First-principles data

NbOI₂-type phase of monolayer NbOI₂, ε_chain = +4%, other axis fixed, relaxed from a polar start
functional: LDA
remark: not checked against measurements
2D stress along the metal-oxygen chain axis (positive if tensile): 3.72 N/m
2D stress along the halogen-bridged axis (positive if tensile): 0.24 N/m